Simulation summary

Formula; Symmetry; Functional; Result
MgZn2Al; P4/mmm, #123; r2SCAN; "mean Bader charge (Mg) 1.58 e; mean Bader charge (Zn) -0.78 e; mean Bader charge (Al) -0.01 e"
Ca3Ga5Al6; Pmmn; r2SCAN; "mean Bader charge (Ca) 1.36 e; mean Bader charge (Ga) -1.76 e; mean Bader charge (Al) 0.79 e"
LaScTe2; R-3m, #166; r2SCAN+rVV10; "mean Bader charge (La) 1.42 e; mean Bader charge (Sc) 1.54 e; mean Bader charge (Te) -1.48 e"
Y2ScPt2; P4/mbm, #127; r2SCAN; "mean Bader charge (Y) 1.67 e; mean Bader charge (Sc) 1.08 e; mean Bader charge (Pt) -2.21 e"
Ag3O2(SeO4); Cmc2_1, #36; r2SCAN; "mean Bader charge (Ag) 1.01 e; mean Bader charge (Se) 2.90 e; mean Bader charge (O) -0.99 e"
Sc2MgNb; Cmmm; r2SCAN; "mean Bader charge (Sc) 1.04 e; mean Bader charge (Mg) -0.50 e; mean Bader charge (Nb) -1.58 e"
Mg3RhIn3; P6_3/mmc, #194; r2SCAN; "mean Bader charge (Mg) 1.49 e; mean Bader charge (Rh) -3.16 e; mean Bader charge (In) -0.43 e"
Co2NiGe2; Pmma, #51; r2SCAN; "mean Bader charge (Co) -0.12 e; mean Bader charge (Ni) -0.08 e; mean Bader charge (Ge) 0.16 e"